monoclinic CeK2Si6O15 (space group C2/c) by DFT (r2SCAN) => hole effective mass at 4° from the c* axis 4.8 m_e, hole effective mass at 4° from the a axis 13 m_e, b-axis hole mass mh,b 37 m_e
monoclinic Sm2CeCs2S6 (space group C2/m) by r²SCAN+rVV10 => hole effective mass at 19° from the a axis 1.2 m_e, b-axis hole mass mh,b 2.1 m_e, hole effective mass at 19° from the c* axis 5.4 m_e
trigonal PaRb3Ge2O8 (space group P-3m1) by DFT (r2SCAN) => mh (∥ ab) 6.2 m_e, effective mass of holes in the c direction 5.5 m_e
monoclinic HoNaP4O12 (space group P21/c) by DFT (r2SCAN) => hole effective mass perpendicular to the ab plane 3.8 m_e, b-axis hole mass mh,b 11 m_e
K2PbCr2O8 (space group R-3m) by DFT (r2SCAN) => mh (∥ ab) 5.8 m_e, effective mass of holes in the c direction 6.2 m_e
triclinic Ga2BaGeSe6 (space group P1) by r²SCAN+rVV10 => mh* (22° from b*) 0.53 m_e, hole mass mh at 17 degrees from [1−11] 1.7 m_e, hole mass mh at 13 degrees from [10−1] 2.7 m_e
CsRbWS4 (space group P21/m) by r²SCAN+rVV10 => b-axis hole mass mh,b 0.84 m_e, hole effective mass along a 1.4 m_e
rhombohedral Cr3CoMg2S8 (space group R-3m) by DFT (r2SCAN) => mh (∥ ab) 5.1 m_e, effective mass of holes in the c direction 4.9 m_e
monoclinic UCu2Ba2Se5 (space group C2/m) by r²SCAN+rVV10 => b-axis hole mass mh,b 0.64 m_e, hole effective mass at 4° from the a axis 3.3 m_e, hole effective mass at 4° from the c* axis 39 m_e
monoclinic NbKOBr4 (space group C2) by r²SCAN+rVV10 => hole effective mass at 6° from the c axis 1.3 m_e, hole effective mass mh* at 6° from the (100) normal 6.5 m_e, b-axis hole mass mh,b 12 m_e
triclinic GaAtBr (space group P1) by r²SCAN+rVV10 => hole mass mh at 26 degrees from [11−1] 0.63 m_e, hole mass mh at 21 degrees from [011] 1.1 m_e, hole mass mh at 18 degrees from [1−10] 2.8 m_e
orthorhombic PdPbRbF6 (space group Imma) by DFT (r2SCAN) => b-axis hole mass mh,b 0.83 m_e, effective mass of holes in the c direction 6.2 m_e, hole effective mass along a 11 m_e
rhombohedral Rb8H3Cl4F (space group R-3m) by r²SCAN+rVV10 => mh (∥ ab) 15 m_e
tetragonal AlAgGeS4 (space group I-4) by DFT (r2SCAN) => mh (∥ ab) 1.5 m_e, effective mass of holes in the c direction 2.9 m_e
TbP5O14 (space group P21/c) by DFT (r2SCAN) => b-axis hole mass mh,b 19 m_e, hole effective mass at 4° from the c axis 22 m_e
Na2Ag2US4 (space group C2/m) by DFT (r2SCAN) => b-axis hole mass mh,b 0.83 m_e, hole effective mass at 3° from the a axis 9.9 m_e
monoclinic GdTeO3F (space group P21/m) by DFT (r2SCAN) => hole effective mass along a 0.85 m_e, hole effective mass perpendicular to the ab plane 4.2 m_e, b-axis hole mass mh,b 15 m_e
Ag2GeS3 (space group Cc) by DFT (r2SCAN) => hole effective mass at 4° from the c axis 0.79 m_e, b-axis hole mass mh,b 1.8 m_e, hole effective mass mh* at 4° from the (100) normal 3.6 m_e
tetragonal ZnSrO2 (space group I-42d) by DFT (r2SCAN) => mh (∥ ab) 2.8 m_e, effective mass of holes in the c direction 0.97 m_e
orthorhombic RhNiNa2F8 (space group Cmmm) by r²SCAN+U => effective mass of holes in the c direction 2.6 m_e, hole effective mass along a 2.7 m_e
tetragonal CuDyOSe (space group P4/nmm) by DFT (r2SCAN) => mh (∥ ab) 0.61 m_e, effective mass of holes in the c direction 2.9 m_e
Ba3MgGe2 (space group Ibam) by DFT (r2SCAN) => effective mass of holes in the c direction 0.53 m_e, hole effective mass along a 0.66 m_e, b-axis hole mass mh,b 1.8 m_e
Ca(OH)Cl (space group P3m1) by r²SCAN+rVV10 => mh (∥ ab) 1.5 m_e, effective mass of holes in the c direction 3.8 m_e
trigonal MnGdSbO6 (space group P312) by r²SCAN+U => mh (∥ ab) 4.9 m_e, effective mass of holes in the c direction 2.1 m_e
orthorhombic Nb2Tl5S4Cl9 (space group Immm) by r²SCAN+rVV10 => hole effective mass along a 0.83 m_e, effective mass of holes in the c direction 17 m_e, b-axis hole mass mh,b 43 m_e
Rb(NH3)2I (space group C2/c) by r²SCAN+rVV10 => b-axis hole mass mh,b 2.3 m_e, hole effective mass at 7° from the c* axis 7.5 m_e, hole effective mass at 7° from the a axis 16 m_e
trigonal RhHgTlF6 (space group P312) by DFT (r2SCAN) => mh (∥ ab) 4.5 m_e, effective mass of holes in the c direction 3.5 m_e
trigonal HgAs2O6 (space group P-31m) by DFT (r2SCAN) => mh (∥ ab) 1.3 m_e, effective mass of holes in the c direction 0.74 m_e
tetragonal In3Cs (space group I-4m2) by DFT (r2SCAN) => mh (∥ ab) 0.15 m_e, effective mass of holes in the c direction 0.93 m_e
orthorhombic AlMgYS4 (space group Imma) by DFT (r2SCAN) => b-axis hole mass mh,b 1.3 m_e, effective mass of holes in the c direction 1.3 m_e, hole effective mass along a 1.3 m_e
SmYS2Cl2 (space group Pmm2) by r²SCAN+rVV10 => b-axis hole mass mh,b 0.21 m_e, hole effective mass along a 1.2 m_e
C7H7CuINO2 (space group P21/c) by r²SCAN+rVV10 => hole effective mass along a 1.5 m_e, hole effective mass perpendicular to the ab plane 46 m_e